At the HSE06 level, V_O–F complex near the a-La$_{2}$O$_{3}$/a-SiO$_{2}$ interface (2.4 Å into the a-La$_{2}$O$_{3}$ from interface 1) (remark: one site in one model; the glass itself may hold the carrier; includes a wider rearrangement of the stack; this method missed its lab check) shows a (0/-1) charge transition level above the VBM of amorphous La$_{2}$O$_{3}$ of 4.30 eV. At the r2SCAN level, O vacancy with 2 added F atoms near the amorphous La$_{2}$O$_{3}$/amorphous HfO$_{2}$ interface (0.5 Å into the a-HfO$_{2}$ from interface 1) (remark: one site in one model; a metastable level in HSE06; includes a wider rearrangement of the stack; involves a charge at which the stack's own anions bond to each other; its depth differs with its charge; the same calculation in HSE06 missed its lab check) shows a (+2/+1) charge transition level above the VBM of amorphous La$_{2}$O$_{3}$ of 1.22 eV.